DFT results

Crystal & Symmetry & Case & Functional & Remark & Result \\
\hline
NaH2As3O9 & P-1 & neutral O vacancy (site 4 of 9), 30-atom cell & r2SCAN meta-GGA & - & calculated widest gap near the Fermi level 2.362 eV; calculated gap between filled and empty levels 2.362 eV \\
ThGeTe & I4/mmm & - & rev-vdW-DF2 & doubtful: it includes the strain energy of another functional's geometry & energy of formation -1.0 eV per atom \\